At the transition-state theory on optB88-vdW//r²SCAN+rVV10 level, RuO4 adsorbed on a full inhibitor layer of (dimethylamino)trimethylsilane (bound by SiMe3(NMe2) + H* → SiC3H9* + C2H7N; 0.7 per nm²) on model SiOCH: methylated a-SiO2, 2.8 Si-CH3 nm⁻², 1.4 OH nm⁻² (at a gas pressure of 10 Pa, in a 1.45 nm² simulation cell) (remark: not checked against measurements; one patch of a glass that a learned potential made; the slab may have a lower form; with estimated vibrations) shows a lg θeq for molecular adsorption at 250 °C, with no reactions considered of -5.5.